DFT (PBEsol) gives Hf5Zr2N2 (C2/m, no. 12) a ΔH_f of -0.84 eV atom⁻¹.
GAM predicts that the (100) surface of MnFe5Ni6 (C2/m, no. 12) (18.2 Å thick layer) (remark: doubtful: it includes the strain energy of another functional's geometry) has a surface formation energy of 2.13 J/m^2.
MS2 predicts that a lead-on-aluminum substitution in HfTi2Al4 (I4/mmm, no. 139) (1 out of 16) has an electronic DOS in a window of about ±0.4 eV centered on the Fermi energy of 0.675 states/eV per atom.
r2SCAN meta-GGA gives Cu2GeS3 (Imm2, no. 44) an electronic DOS in a window of about ±0.2 eV centered on the Fermi energy of 0.062 states/eV per atom.